With PET-OMat-S (machine-learned potential), we obtain for rhombohedral MgZr in R-3m (remark: without LO-TO splitting) a highest-frequency Γ mode without LO–TO splitting of 246 1/cm.